First-principles data

In experiments on SrCu2GeS4 (trigonal), the band gap is 2.8 eV. According to HSE06, SrCu2GeS4 (#154) has a calculated bandgap of 2.39 eV.

According to PBEsol, V2AlB6 (#191) (wavelength: 633, thickness: 10) has a volume-normalized absorption cross-section of a small spherical particle in water, averaged over λ = 400–700 nm of 18.4 μm² per μm³, a volume-normalized absorption cross-section of a small spherical particle in water, averaged over λ = 700–1350 nm of 4.1 μm² per μm³ and a ⟨ε_2^inter⟩ (λ = 800–2500 nm) of 47.6.

At the r2SCAN level, Ac4N3 (#166) shows an atomic volume of 24.9 A^3/atom.

According to r²SCAN+U, with HSE06's ε∞, Li2Cr(CO3)(PO4) (#4) has a frequency of the highest optical mode at the Γ point (LO–TO splitting included) of 1711 cm-1.

At the r2SCAN level, Th2C2Te (#15) (remark: without scattering by electrons; metallic, and in good metals electrons carry most of the heat; the lattice part leaves out scattering by electrons, so may be too high) shows a lattice thermal conductivity along the a axis at 300 K from the Boltzmann transport equation with r2SCAN of 4.80 W/mK, a BTE-calculated b-direction phonon thermal conductivity κ_ph at 300 K in r2SCAN of 5.92 W/mK, a lattice thermal conductivity along the c axis at 300 K (BTE, r2SCAN) of 5.91 W/mK, an average LTC at 300 K excluding isotope scattering, from r2SCAN Boltzmann transport calculations of 5.77 W/mK and a largest principal value of the r2SCAN BTE lattice thermal conductivity tensor at 300 K of 6.05 W/mK.

According to an optimally tuned hybrid (PBE-based), Ga8O5(BO4)(BO3)3 (#8) has a tuned fraction of short-range exact exchange of 33.6 % and a Wannier spread Ω of the orbital used for tuning of 0.89 Å².

At the r²SCAN+rVV10 level, YBiSe2 (R-3m) shows a calculated bandgap of 0.00 eV.

At the r2SCAN level, 211 MAX phase Nb2AlC shows a ρ(300 K) for 8 nm × 8 nm wire (r2SCAN, SOC-corrected where applicable) of 20.6 μΩ cm, a Drude relaxation time at 300 K (r2SCAN, with any spin-orbit correction) of 13.3 fs, a r2SCAN Ziman electron-phonon resistivity at 77 K, SOC-corrected where applicable of 1.57 μΩ cm, a plasma frequency ω_p (r²SCAN, with any spin-orbit correction) of 4.76 eV, a r2SCAN phonon-limited temperature coefficient of resistivity α at 300 K with any correction for spin-orbit coupling of 0.425 % per K and a r2SCAN electrical resistivity anisotropy ratio (max/min, including any SOC correction) of 5.05.